DFT results

crystal, space group, theory, net magnetic moment μ [μB/atom]
FeScF6, "R-3, no. 148", r2SCAN+U, 0.00
Y12In3Al, P4/mmm, DFT (r2SCAN), 0.42
V4Mn3Co, Pmmm, DFT (r2SCAN), 0.20
SrAgIO6, "P312, no. 149", DFT (r2SCAN), 0.00
SrMnCoP2, "I-4m2, no. 119", DFT (r2SCAN), 0.38
MnFeRhGe, "Pmn21, no. 31", DFT (r2SCAN), 0.00
LiTl2Pu3O12, R-3m, DFT (r2SCAN), 0.06
LiCePo2, "R-3m, no. 166", r2SCAN+rVV10, 0.00
Y4FeTe, "Pnma, no. 62", DFT (r2SCAN), 0.00
Ac3GaSi3, "Imm2, no. 44", DFT (r2SCAN), 0.15
RbCaPuCl6, P-31c, r2SCAN+U, 0.56
PuOF, "P4/nmm, no. 129", DFT (r2SCAN), 0.00